Simulation summary

a-InGaZnO4, O atom (bonded to 1 In and 2 Zn; to 2 In and 2 Zn without the defect; 3.97 Å from the defect) at an O vacancy (charge +2; the missing O was bonded to 1 Ga and 3 Zn; nearest metals Zn at 2.1 Å, Zn at 2.1 Å, Ga at 2.1 Å, Zn at 2.3 Å and Ga at 3.1 Å) by HSE06 on r2SCAN geometries (remark: such values missed their lab check; a learned potential made the glass) → ¹⁷O quadrupole coupling constant (C_Q) 5.37 MHz